Simulation summary

MS-B86bl predicts that Sc3SeS2 (Immm) (remark: doubtful: it includes the strain energy of another functional's geometry) has an energy of formation of -1.7 eV/atom. HSE06 gives the (010) surface of BaPt2GeBi (P21/m) (7.0 Å film) a work function of 3.5 eV. PBEsol predicts that Si replacing In (Si_In) in rock-salt InAs (Fm-3m) (1 in 16) (remark: doubtful) has a density of states within about 0.4 eV of the Fermi level of 0.510 states/eV per atom. HSE06 gives Fe replacing Ru (Fe_Ru) in tetragonal V2Ru (I4/mmm) (1 in 9) a density of states within about 0.4 eV of the Fermi level of 0.559 states/eV per atom. LDA predicts that hexagonal Zr2Ga(10-10) surface (P63/mmc) (8.3 Å film) has a work function of 4.0 eV. TM gives a film with its surfaces parallel to the (001) planes of MoIr2 (about 11 Å thick ({0001} on the underlying hexagonal axes), with Rh for the outermost Ir) a work function of 4.9 eV. PBEsol gives RhPdBi4 (P4/mmm) a density of states within about 0.4 eV of the Fermi level of 0.512 states/eV per atom, a shear modulus (Hill average) of 27.19 GPa, a Young's modulus (Hill average) of 74.24 GPa, an elastic constant C11 of 127.0 GPa, an elastic constant C12 of 84.36 GPa and an elastic constant C13 of 64.68 GPa. PBEsol predicts that neutral interstitial H (H_i) in cubic CrMnFeGa (F-43m) (32-atom cell) has a largest shift of a host atom of 0.242 Å.